First-principles data

Compound, Space group, Case, Functional, Highest power factor normalised by the relaxation time at 300 K [×10¹⁰ W/(m K² s)], Highest power factor normalised by the relaxation time at 600 K [×10¹⁰ W/(m K² s)], Highest power factor normalised by the relaxation time at 900 K [×10¹⁰ W/(m K² s)]
ordered Mg0.5Hg0.5O, #166, p-type conduction, HSE06 with spin–orbit coupling, 16, 47, 75
PtSeO3, #11, conduction electrons, r2SCAN with spin–orbit coupling, 12, 29, 43